tetragonal LiNbO3 (LN) (space group P4mm) ([001], [110] shear strain component = +3.38%) was studied in PBEsol, where its lowest ω_opt(Γ) (< 0 if imaginary) equals 164.2 cm-1.
BaSrHf2O6 (space group P4/mmm) was studied in PBEsol, where its cell length a equals 5.847 Å, its lattice constant c equals 4.132 Å, its ρ_calc equals 7.969 g cm⁻³, its mean nearest-neighbour distance equals 2.236 Å, its distance from strontium to the closest atom in its first coordination shell equals 2.905 Å and its largest Sr–ligand distance in the first coordination shell equals 2.923 Å.
KFeTe2O6 (space group P63mc) was studied in r2SCAN, where its net magnetization equals 0.50 μB per atom.
Within PW91, an isolated sheet of HfSeTe (remark: doubtful) is found to have an E_vac − E_F of 4.83 eV.
rhombohedral BiLaO3 (space group R3c) (uniaxial [0001] strain of +2%) was studied in PBEsol, where its cell volume per atom equals 16.8 A^3/atom.
Within PBE+D2, an isolated sheet of In2Te3 (diindium tritelluride) is found to have an E_vac − E_F of 5.28 eV.
Within PBE, orthorhombic Sn4Cu (space group Ccce) ((001) biaxial strain, ε_∥ = +2%, ε_⊥ = 0) is found to have an energy difference ΔE with respect to the unstrained lattice of 6.214 meV per atom and an average in-plane normal stress (+ tensile, − compressive) of 2.170 GPa.
Experiment gives Sn3N4 (γ, spinel, Fd-3m) a band gap of 1.55 eV. cubic Sn3N4 (tin(IV) nitride) (space group I-43d) was studied in HSE06@PBE (remark: doubtful: a single step from semilocal orbitals may not be sound here), where its calculated lowest direct band-gap energy E_dir equals 0.778 eV.
tetragonal CeCsO2 (space group P4/mmm) was studied in PBE, where its mean Fermi velocity ⟨v_F⟩ equals 0.933 10⁵ m/s and its maximum site-projected spin moment equals 0.463 μB.
rhombohedral ordered Cd0.5Hg0.5S0.5Te0.5 (space group R3m) was studied in PET-OMat-S (machine-learned potential), where its elastic stiffness constant C44 equals 7.28 GPa, its Poisson's ratio ν_H in the Hill approximation equals 0.375, its longitudinal sound velocity v_l (polycrystalline) equals 2.881 km/s, its transverse elastic wave velocity in the polycrystal equals 1.287 km/s and its Debye temperature from elastic constants equals 136.7 K.
Within SevenNet-l3i5+D3(BJ) (machine-learned potential), trigonal ordered InTe0.5Se0.25S0.25 (space group P3m1) is found to have an E_form of -0.38 eV per atom.
TiAlO3 (space group R3c) (+1% uniaxial strain along [1-100]) was studied in SevenNet-l3i5 (machine-learned potential), where its cell volume per atom equals 9.8 A^3/atom.
trigonal ordered Sc0.5Al0.5N (space group P3m1) ((0001) biaxial strain, ε_∥ = +3%, ε_⊥ = 0) was studied in HSE06, where its calculated band gap equals 4.02 eV.
Within HSE06, an isolated sheet of ordered AlTe0.5Se0.5 is found to have a calculated lowest direct band-gap energy E_dir of 2.607 eV.
hexagonal Pb3Al2Cd3C2 (space group P-6m2) (at p = 3 GPa) was studied in WC, where its average DOS within approximately ±0.2 eV of the Fermi level equals 0.424 states/eV per atom.
Within PBE+D3(BJ), trigonal ordered In0.25Ga0.75S (space group P3m1) is found to have a harmonic average of the effective mass of holes over crystal directions of 0.353 mₑ, a G_VRH of 20.24 GPa, an E_VRH of 50.54 GPa, an elastic stiffness constant C11 of 99.45 GPa and an elastic stiffness constant C12 of 29.25 GPa.